- Mg3Ru2PtSn3 (P-62m), (10-10) surface plane, 6.5 Å thick film: SevenNet-0 (machine-learned potential) surface formation energy 0.94 J/m2
- TiNbCo2Si2 (Cm): DFT (r2SCAN) volumetric mass density 5.949 g/cm3, average nearest-neighbour interatomic distance 2.387 Å, mean nearest-neighbour (NN) distance of niobium for a coordination number of 10 2.714 Å, mean nearest-neighbour (NN) distance of titanium for a coordination number of 10 2.690 Å
- W4B3 (C2/m), (010) surface plane, 7.7 Å thick film: DFT (r2SCAN) average nearest-neighbour interatomic distance 2.046 Å, film thickness (nucleus to nucleus) 6.517 Å, shortest nearest-neighbor distance 1.796 Å
- Fe6IrSn (C2/m): PBEsol+DMFT largest screened d-shell local moment in the paramagnetic phase 2.356 Bohr magnetons, highest instantaneous on-site magnetic moment of the d electrons 2.644 Bohr magnetons
- Ti5TaCo4 (P4/mmm), (110) surface plane, 4.2 Å thick film: DFT (PBEsol) E_vac − EF 4.17 eV
- lacunar spinel V4GeSe8 (F-43m): DFT (PBEsol) B0 70 GPa
- AgCuAu2Sn2 (Cmme), (110) surface plane, 5.3 Å thick film: r2SCAN+SOC E_vac − EF 4.50 eV
- Co2Ni (I4_1/amd), (001) surface plane, 20.7 Å thick film: DFT (r2SCAN) (remark: doubtful: it includes the strain energy of another functional's geometry) surface formation energy 2.44 J/m2
- Ga2PBi (I-42d), (110) surface, 6.2 Å film: hybrid DFT (HSE06) calculated min. direct gap 0.738 eV
- Ti6VMoC4 (R3m), neutral V interstitial, 24-atom cell: DFT (r2SCAN) density of electronic states g(E) within roughly 0.4 eV on either side of the Fermi level 0.617 states/eV per atom
- PdSn (P6_3/mmc), (10-10) surface plane, 7.1 Å thick film: N12 density of electronic states g(E) within roughly 0.2 eV on either side of the Fermi level 0.477 states/eV per atom
- BaRh3Ge2 (Imma), substitutional Ga impurity at the Ge site, substitution level 1/12: r2SCAN+SOC density of electronic states g(E) within roughly 0.4 eV on either side of the Fermi level 0.405 states/eV per atom
- Zr5Mo (P4/mmm), (101) surface, 6.4 Å film: DFT-LDA (remark: doubtful: it includes the strain energy of another functional's geometry) surface formation energy 2.05 J/m2
- Y4ZnPdAu2Al8 (Cm): PET-MAD-S 1.6 (machine-learned potential) aggregate shear-wave velocity VS 3.056 km s⁻¹, elastic Debye temperature θD 376.6 K
- U4O8Br3Cl, sheet: DFT (PBEsol) average nearest-neighbour interatomic distance 2.287 Å, thickness d from the bottommost to the topmost atom 7.442 Å, unit cell dimension a 7.912 Å, lattice parameter b 8.222 Å, mean nearest-neighbour (NN) distance of bromine for a coordination number of 3 2.950 Å, mean nearest-neighbour (NN) distance of chlorine for a coordination number of 3 2.804 Å
- Mg3GaAlN4 (Cc), neutral Ga-on-Al antisite, periodic cell with 36 atoms: hybrid DFT (HSE06) calculated widest band gap in the vicinity of the Fermi level 3.248 eV, calculated E_gap (HOMO-LUMO) 3.248 eV